First-principles data

DFT-r2SCAN predicts that Zr2Mn3Ga [P63/mmc] has a n(Ga 4p) per atom summed over filled states of 2.9 and a centre of gravity of the occupied Ga 4p states with respect to the Fermi energy of -2.68 eV.
DFT-r2SCAN gives γ′-Ni3Ga a CIELAB lightness of 86, an a* coordinate in CIELAB color space of -4, a CIE b* of 6 and a metric chroma C*_ab of 7.
r²SCAN+U predicts that Ba4U3O10 [C2] has a mean net atomic charge of Ba from Bader analysis of 1.56 e, a mean net atomic charge of U from Bader analysis of 2.51 e and a mean net atomic charge of O from Bader analysis of -1.38 e.
DFT-r2SCAN gives Ca2MnPd4As3 [P-4m2, No. 115] a magnetic moment of 0.00 Bohr magnetons per atom.
DFT-HSE06 gives Y4MgV3O12 [P-1] a computed energy gap of 2.00 eV.
r²SCAN+U+rVV10 shifted to the HSE06 gap gives Ni3Ge2O5(OH)4 [P31m] a direct absorption onset at α = 1 μm⁻¹ of 4.40 eV, a computed energy difference ΔE (absorption onset minus band gap) of 1.25 eV, a direct absorption onset at α = 10 μm⁻¹ of 5.87 eV, a linear absorption coefficient (direct transitions, 589 nm) of 0.00 per μm and a photovoltaic efficiency limit of a 0.5 μm film from direct optical transitions of 0.7 %.
r²SCAN+U shifted to the HSE06 gap gives Mg3FeSi2O8 [Pmc2_1, No. 26] a zero-frequency electronic refractive index of 1.69, an optical dielectric constant of 2.86, a refractive index n (λ = 589 nm) of 1.71, a Δn (long-wavelength limit) of 0.018, a Δn at 589 nm of 0.018 and an Abbe's number of 60.
DFT-HSE06 predicts that YMnPaO6 [P312, No. 149] has a computed energy gap of 3.21 eV.
DFT-r2SCAN predicts that SrFeRhP2 [I-4m2, No. 119] has a n(Fe 3d) per atom summed over filled states of 6.9, a centre of gravity of the occupied Fe 3d states with respect to the Fermi energy of -2.64 eV, a n(Rh 4d) per atom summed over filled states of 8.4, a centre of gravity of the occupied Rh 4d states with respect to the Fermi energy of -3.65 eV, a n(P 3p) per atom summed over filled states of 3.9 and a centre of gravity of the occupied P 3p states with respect to the Fermi energy of -4.28 eV.
r²SCAN+U gives InCrF6 [R-3, No. 148] a volume of 13.1 Å^3/atom.
DFT-r2SCAN gives CaLa2Ni [Cmcm, No. 63] a principal EFG component V_zz at the Ca site of -2.03 ×10²¹ V/m², an EFG asymmetry parameter η at the Ca site of 0.64, a Ca quadrupolar coupling constant C_Q (absolute value) of 2.00 MHz, a highest ν_NQR(Ca) of 0.411 MHz, a principal EFG component V_zz at the La site of 2.47 ×10²¹ V/m² and an EFG asymmetry parameter η at the La site of 0.98.
DFT-r2SCAN gives HoBe13 [Fm-3c] a volume of 9.4 Å^3/atom.
DFT-r2SCAN predicts that ZnSn(BO3)2 [R-3, No. 148] has an effective hole mass parallel to the ab plane of 1.4 mₑ and a m_h* (∥ c) of 4.0 mₑ.
DFT-r2SCAN predicts that Mg5AuGa2 [Pbam, No. 55] (remark: metallic, and in good metals electrons carry most of the heat) has a bulk-to-shear modulus ratio of 2.34, a P-wave velocity V_P of 4.16 km s⁻¹, a S-wave velocity V_S of 2.17 km s⁻¹, an average acoustic velocity of 2.43 km s⁻¹, a θ_D of 270 K and a minimal lattice thermal conductivity (k_min) of 0.66 W/m-K.
DFT-r2SCAN predicts that Mn5Co6Ga [Cmmm] has a saturation magnetization of 1.70 T and a spin polarization at the Fermi level of 84 %.
DFT-r2SCAN gives YZrZn17 [R3m, No. 160] an imaginary part of the interband dielectric function at 3 eV of 28 and an imaginary part of the interband dielectric function at 5 eV of 5.9.